DFT results

## CrB-type scandium monosilicide (space group Cmcm, #63), wavelength: 190, thickness: 10
r2SCAN, for the best-conducting or the mean polarisation results
remark: above a zero of ε1 at 1.55 eV that is too damped to count
energy of the lowest plasmon for the best-conducting or the mean polarisation: 16.32 eV

## samarium bismuth oxide Sm₆BiO₁₂ (space group R3̄, #148)
r2SCAN+rVV10, for the best-conducting or the mean polarisation results
remark: above a zero of ε1 at 0.89 eV that is too damped to count
energy of the lowest plasmon for the best-conducting or the mean polarisation: 13.61 eV

## cobalt zinc silicide Co₂ZnSi (space group P4/mmm, #123), wavelength: 555, thickness: 200
PBEsol, for the best-conducting or the mean polarisation results
remark: above a zero of ε1 at 3.12 eV that is too damped to count
energy of the lowest plasmon for the best-conducting or the mean polarisation: 20.94 eV

## calcium rhodium arsenide CaRh₆As₄ (space group P6̄m2, #187)
r2SCAN, for the best-conducting or the mean polarisation results
remark: above a zero of ε1 at 0.65 eV that is too damped to count
energy of the lowest plasmon for the best-conducting or the mean polarisation: 21.51 eV

## strontium zinc germanide Sr₄Zn₃Ge (space group Pmm2, #25)
r2SCAN, for the best-conducting or the mean polarisation results
energy of the lowest plasmon for the best-conducting or the mean polarisation: 10.28 eV

## Co4Al3Ge (space group Pmmm)
r2SCAN, for the best-conducting or the mean polarisation results
remark: above a zero of ε1 at 1.53 eV that is too damped to count
energy of the lowest plasmon for the best-conducting or the mean polarisation: 20.62 eV

## CaMg₂Cu₉ intermetallic (space group P6₃/mmc, #194)
r2SCAN, for the best-conducting or the mean polarisation results
energy of the lowest plasmon for the best-conducting or the mean polarisation: 9.03 eV

## MnAl₃ intermetallic (space group I4/mmm, #139)
r2SCAN, for the best-conducting or the mean polarisation results
remark: above a zero of ε1 at 0.75 eV that is too damped to count
energy of the lowest plasmon for the best-conducting or the mean polarisation: 17.28 eV

## mercury bismuth antimonide Hg₃Bi₄Sb₂ (space group P1̄, #2)
r2SCAN+rVV10, for the best-conducting or the mean polarisation results
energy of the lowest plasmon for the best-conducting or the mean polarisation: 11.78 eV

## tantalum rhodium phosphide TaRhP (space group Pnma, #62)
r2SCAN, for the best-conducting or the mean polarisation results
remark: above a zero of ε1 at 0.81 eV that is too damped to count
energy of the lowest plasmon for the best-conducting or the mean polarisation: 23.10 eV

## Sr₂Ni intermetallic (space group C2/m, #12)
r2SCAN+rVV10, for the best-conducting or the mean polarisation results
energy of the lowest plasmon for the best-conducting or the mean polarisation: 5.76 eV

## holmium nickel oxide perovskite (space group Pnma, #62)
r2SCAN, for the best-conducting or the mean polarisation results
remark: above a zero of ε1 at 0.89 eV that is too damped to count
energy of the lowest plasmon for the best-conducting or the mean polarisation: 12.92 eV

## Sm₂RhCu intermetallic (space group P2₁/m, #11)
r2SCAN, for the best-conducting or the mean polarisation results
remark: above a zero of ε1 at 1.63 eV that is too damped to count
energy of the lowest plasmon for the best-conducting or the mean polarisation: 12.30 eV

## HfTiCN (space group R3m, #160)
r2SCAN+rVV10, for the best-conducting or the mean polarisation results
remark: above a zero of ε1 at 1.91 eV that is too damped to count
energy of the lowest plasmon for the best-conducting or the mean polarisation: 17.71 eV

## indium niobium sulfide InNb₂S₄ (space group Imm2, #44), wavelength: 1240, thickness: 10
r2SCAN, for the best-conducting or the mean polarisation results
remark: above a zero of ε1 at 0.82 eV that is too damped to count
energy of the lowest plasmon for the best-conducting or the mean polarisation: 8.64 eV

## Ti₃Sn intermetallic (space group Pm3̄m, #221)
r2SCAN+rVV10, for the best-conducting or the mean polarisation results
remark: above a zero of ε1 at 0.57 eV that is too damped to count
energy of the lowest plasmon for the best-conducting or the mean polarisation: 16.82 eV

## strontium bismuth antimonide SrBiSb (space group Cmcm, #63)
r2SCAN+rVV10, for the best-conducting or the mean polarisation results
remark: above a zero of ε1 at 2.48 eV that is too damped to count
energy of the lowest plasmon for the best-conducting or the mean polarisation: 13.28 eV

## In2Sn5Bi2 (space group C2/m)
r2SCAN+rVV10, for the best-conducting or the mean polarisation results
energy of the lowest plasmon for the best-conducting or the mean polarisation: 13.29 eV

## praseodymium neodymium silicide Pr₂NdSi₄ (space group Immm, #71)
r2SCAN, for the best-conducting or the mean polarisation results
remark: above a zero of ε1 at 0.97 eV that is too damped to count
energy of the lowest plasmon for the best-conducting or the mean polarisation: 14.31 eV

## C49-titanium disilicide
r2SCAN, for the best-conducting or the mean polarisation results
remark: above a zero of ε1 at 0.69 eV that is too damped to count
energy of the lowest plasmon for the best-conducting or the mean polarisation: 19.16 eV

## ZrTi2Bi (space group P42/mmc)
r2SCAN+rVV10, for the best-conducting or the mean polarisation results
remark: above a zero of ε1 at 1.08 eV that is too damped to count
energy of the lowest plasmon for the best-conducting or the mean polarisation: 17.57 eV

## Ac5GeTe4 (space group I4/m)
r2SCAN+rVV10, for the best-conducting or the mean polarisation results
energy of the lowest plasmon for the best-conducting or the mean polarisation: 1.38 eV

## Hf₂CuAl₃ intermetallic (space group R3̄m, #166)
r2SCAN, for the best-conducting or the mean polarisation results
remark: above a zero of ε1 at 1.13 eV that is too damped to count
energy of the lowest plasmon for the best-conducting or the mean polarisation: 17.48 eV

## NiMn2Te4 (space group Fd-3m)
r2SCAN, for the best-conducting or the mean polarisation results
remark: above a zero of ε1 at 1.47 eV that is too damped to count
energy of the lowest plasmon for the best-conducting or the mean polarisation: 16.74 eV